Simulation summary

We ran DFT-PBEsol on tetragonal Ag8Al (space group I4/mmm, #139) and found that its density of states within about 0.2 eV of the Fermi level is 0.280 states/eV per atom.
When a neutral Ti vacancy in hexagonal TiMnGaC (space group P-6m2, #187) (32-atom host supercell, chemical potentials taken from the elemental phases) is calculated with r²SCAN+rVV10 (remark: doubtful: it includes the strain energy of another functional's geometry), the defect formation energy is 3.76 eV.
We ran DFT-PBEsol on a neutral Pt vacancy (site 1 of 4) in Sr3Pt8Zn (space group Cm) (36-atom cell) and found that its density of states within about 0.4 eV of the Fermi level is 0.485 states/eV per atom.
We ran DFT-HSE06 on tetragonal Ni3Fe (110) (space group P4/mmm, #123) (thickness t = 3.5 Å) (remark: doubtful) and found that its work function is 4.37 eV.
When a Cu substitutional on Sn in L12 Pt3Sn (1 of 8 replaced) is calculated with DFT-HSE06, the substitution energy is 1.69 eV.
We ran DFT-HSE06 on a neutral Ti vacancy (site 2 of 2) in orthorhombic Ti3Ir2NiInAl2 (space group Amm2, #38) (27-atom host supercell) and found that its density of states within about 0.4 eV of the Fermi level is 0.443 states/eV per atom.
When trigonal Ta3TiC2Sn2 (space group P3m1, #156) is calculated with DFT-PBEsol, the bulk modulus is 155 GPa.
When the (010) surface of Ir5Rh4 (space group Immm) (8.1 Å film) is calculated with DFT-PBEsol, the work function is 4.92 eV.